Computed values

Within r²SCAN, Ta substituting for Co at the Σ11 (113)[1-10] symmetric tilt grain boundary in fluorite CoSi2 (substituting for Co 1.3 Å from the boundary plane, one solute atom per 0.94 nm²) (remark: not checked against measurements) is found to have a segregation energy from its most stable form, off the lattice sites beside an empty Co site, in bulk CoSi2 (negative if bound) of -1.48 eV.

Within RPBE, Ti_Co at the Si-terminated CoSi2(111)/Ta-terminated WC-type TaN(0001) coincidence interface (one solute atom per 0.86 nm², matched at 7:12 surface cells, rotated by 10.9°, TaN strained by -2.2% and -2.2%) (remark: not checked against measurements; an idealized interface, with no sites tried inside the TaN) is found to have a segregation energy from its most stable form, off the lattice sites beside an empty Co site, in bulk CoSi2 (negative if bound) (most stable site) of -0.78 eV.